1. clean (001) face of TiSi2 in the C54 structure, Al atom (in C2H6Al; bonded to 2 C, and to 2 Si and 2 Ti of the surface) of reacted AlHMe2 (split into C2H6Al (on Si and Ti) and H (on Si and Ti)), adsorption density 0.64 nm⁻²: r2SCAN+rVV10 (remark: the thin slab distorts; the surface is metastable, as it has a lower form; other products may be lower) height above the topmost non-hydrogen atom of the adsorbate-free surface 1.8 Å
2. clean monoclinic HfO2(001) surface, F atom (bonded to C; F-C 1.32 Å; one of 2 alike) of intact adsorbed hexafluoroacetylacetone (enol), adsorption density 0.95 nm⁻²: r2SCAN+rVV10 (remark: the surface is metastable, as it has a lower form; at best metastable, as a reacted form is lower; a bond of the surface opens) height above the topmost non-hydrogen atom of the adsorbate-free surface 2.9 Å
3. bare GaAs (110) substrate, F atom (in F5W; bonded to W; F-W 1.87 Å) of the adsorbed product of the step WF6 → WF5* + F*, adsorption density 0.74 nm⁻²: r2SCAN+rVV10 (remark: the product may have lower forms) height above the topmost non-hydrogen atom of the adsorbate-free surface 3.0 Å
4. bare (0001)-oriented β-Si3N4 surface, C atom (bonded to O and Mo; C-O 1.15 Å, C-Mo 1.98 Å; one of 3 alike) of intact adsorbed Mo(CO)6, adsorption density 0.67 nm⁻²: r2SCAN+rVV10 (remark: the surface is metastable, as it has a lower form; at best metastable, as a reacted form is lower) height above the topmost non-hydrogen atom of the adsorbate-free surface 2.3 Å
5. bare MgO (100) substrate, Cl atom (in Cl3Ti; bonded to Ti; Cl-Ti 2.27 Å) of the adsorbed product of the step TiCl4 → TiCl3* + Cl*, adsorption density 0.71 nm⁻²: r2SCAN+rVV10 (remark: the product may have lower forms) height above the topmost non-hydrogen atom of the adsorbate-free surface 2.8 Å
6. amorphous SiO2 with surface densities of 2.1 OSi(CH3)3 and 2.1 OH per nm², Br atom (bonded to Hf; Br-Hf 2.56 Å; one of 2 alike) of intact adsorbed HfBr4, adsorption density 0.69 nm⁻²: r2SCAN+rVV10 (remark: one small patch, and a learned potential made the glass; the surface is metastable, as it has a lower form) height above the topmost non-hydrogen atom of the adsorbate-free surface -0.2 Å